DFT results

compound, symmetry, system, functional, remark, reciprocal of the direction-averaged inverse hole effective mass [mₑ]
Pb3Ti2SnO9, #8, sheared by +1.5% between the [001] and [010] axes, PBEsol, doubtful, 0.587